Simulation summary

## aqueous reaction Ge(OH)3-NHGe(OH)3 + F⁻ (Ge–N cleavage, cluster model of an oxidized Ge nitride surface), 3 additional explicit water molecules, 1 M etchant, associative mechanism
LC-ωPBE-D3(BJ)/SMD//B3LYP-D4 results
remark: this method missed its lab check
free energy of activation ΔG_act (25 °C, max. rise from reactants or any prior minimum): 57.7 kJ/mol
common logarithm of the transition-state theory (TST) rate per bond per second in 1 molar etchant at 25 °C: 2.7

## H2PO4⁻-induced splitting of the Ti–N bond in the oxidized titanium nitride surface model Ti(OH)3-NHTi(OH)3 under aqueous conditions, extra explicit waters: 3, etchant: 1 M, path: new group binds to the metal first
ωB97M-V/SMD//B3LYP-D4 results
remark: this method missed its lab check; the metal has fewer neighbors than in many solids, so may react far more easily than its film; the metal may hold too few waters; ωB97M-V's barriers on metals are below measured ones; forms with a further bridge, which can be much lower, were left out
free energy of activation ΔG_act (25 °C, max. rise from reactants or any prior minimum): 33.9 kJ/mol
common logarithm of the transition-state theory (TST) rate per bond per second in 1 molar etchant at 25 °C: 6.8

## the aqueous oxidation of the Si-Si bond of SiH(SiH3)2-SiH3 (a cluster model of silicon) by H2SO5, 3 further explicit waters, etchant at 1 mol/L, its parts already together, one-step oxidation
PBE0-D3(BJ)/SMD//B3LYP-D4 results
remark: this method missed its lab check
free energy of activation ΔG_act (25 °C, max. rise from reactants or any prior minimum): 114.6 kJ/mol
log10 of the Eyring rate constant per bond (s⁻¹) at 25 °C and 1 M preassociated etchant: -7.3

## wet-etch reaction in which HCl in water breaks the Si-Si bond of silicon modeled as a SiH(SiH3)2-SiH3 cluster, 3 additional explicit water molecules, 1 M preassociated etchant, direct pathway without adduct formation
DLPNO-CCSD(T)/CBS//B3LYP-D4 plus ωB97M-V/SMD solvation results
remark: this method missed its lab check
free energy of activation ΔG_act (25 °C, max. rise from reactants or any prior minimum): 148.7 kJ/mol
log10 of the Eyring rate constant per bond (s⁻¹) at 25 °C and 1 M preassociated etchant: -13.3

## aqueous cleavage of the Si-H bond of Si(OSiH3)3-H (a cluster model of silicon's native oxide) by water (helped by HF), 1 M etchant, 3 more waters treated explicitly, associative channel, distinct from the lowest-lying path found
PBE0-D3(BJ)/SMD//B3LYP-D4 results
remark: this method missed its lab check
free energy of activation ΔG_act (25 °C, max. rise from reactants or any prior minimum): 124.9 kJ/mol

## aqueous-phase reaction of HF, aided by H3O⁺, with the silicon nitride model compound SiF3-N(SiH3)2 to break the Si–N bond, with 3 extra water molecules treated explicitly, 1 mol L⁻¹ preassembled etchant, via an associative pathway
ωB97M-V/C-PCM//B3LYP-D4 results
remark: this method missed its lab check; ωB97M-V's Si-N barriers are far below those from measured etch rates
free energy of activation ΔG_act (25 °C, max. rise from reactants or any prior minimum): 63.2 kJ/mol
log10 of the Eyring rate constant per bond (s⁻¹) at 25 °C and 1 M preassociated etchant: 1.7

## the aqueous cleavage of the Si-O bond of Si(OH)3-OGa(OH)2(H2O) (a cluster model of a silicate of Ga) by HF with H3O⁺, 3 further explicit waters, etchant at 1 mol/L, its parts already together, an alternative to the lowest path found, associative path
ωB97M-V/SMD//B3LYP-D4 results
remark: this method missed its lab check; the metal has fewer neighbors than in many solids, so may react far more easily than its film; the metal may hold too few waters; forms with a further bridge, which can be much lower, were left out
free energy of activation ΔG_act (25 °C, max. rise from reactants or any prior minimum): 55.2 kJ/mol

## aqueous hydrolysis of [B(OH)3-F]⁻ at its B–F bond with the help of HF, 3 further explicit waters, etchant at 1 mol/L, an alternative to the lowest path found, dissociative path
ωB97M-V/SMD//B3LYP-D4 results
remark: this method missed its lab check
free energy of activation ΔG_act (25 °C, max. rise from reactants or any prior minimum): 34.8 kJ/mol

## HF attack in water that cleaves the Si–O bond of Si(OH)3-OAs(OH)2 (a molecular model of arsenic-doped oxide), 3 additional explicit water molecules, 1 M etchant, associative mechanism
ωB97M-V/SMD//B3LYP-D4 results
remark: this method missed its lab check
free energy of activation ΔG_act (25 °C, max. rise from reactants or any prior minimum): 48.5 kJ/mol
common logarithm of the transition-state theory (TST) rate per bond per second in 1 molar etchant at 25 °C: 4.3
decimal logarithm of the second-order Eyring rate coefficient per bond in dm³ mol⁻¹ s⁻¹ at 25 °C and infinite dilution: 4.3

## reaction of the silicon oxynitride model cluster Si(NH2)3-OSiH3 with aqueous HF2⁻ to break the Si–O bond, 3 additional explicit water molecules, 1 M etchant, associative mechanism
ωB97M-V/SMD//B3LYP-D4 results
remark: this method missed its lab check; probably overstates the barrier, as another protonated group would leave first
free energy of activation ΔG_act (25 °C, max. rise from reactants or any prior minimum): 82.9 kJ/mol
common logarithm of the transition-state theory (TST) rate per bond per second in 1 molar etchant at 25 °C: -1.7
decimal logarithm of the second-order Eyring rate coefficient per bond in dm³ mol⁻¹ s⁻¹ at 25 °C and infinite dilution: 4.1

## Si–O bond cleavage in SiF3-OSi(OH)3 (SiO2 cluster model) by OH⁻ and N(CH3)4⁺ in aqueous solution, with 3 extra water molecules treated explicitly, 1 mol L⁻¹ preassembled etchant, via an associative pathway
ωB97M-V/SMD//B3LYP-D4 results
remark: this method missed its lab check
free energy of activation ΔG_act (25 °C, max. rise from reactants or any prior minimum): 69.3 kJ/mol
log10 of the Eyring rate constant per bond (s⁻¹) at 25 °C and 1 M preassociated etchant: 0.7

## HF2⁻-induced splitting of the Zr–N bond in the oxidized zirconium nitride surface model ZrF3-NHZr(OH)3 under aqueous conditions, extra explicit waters: 3, etchant: 1 M, path: new group binds to the metal first
ωB97M-V/C-PCM//B3LYP-D4 results
remark: this method missed its lab check; another path, with a much lower barrier, may be taken instead; the metal has fewer neighbors than in many solids, so may react far more easily than its film; the metal may hold too few waters; ωB97M-V's barriers on metals are below measured ones; forms with a further bridge, which can be much lower, were left out
free energy of activation ΔG_act (25 °C, max. rise from reactants or any prior minimum): 95.0 kJ/mol
common logarithm of the transition-state theory (TST) rate per bond per second in 1 molar etchant at 25 °C: -3.8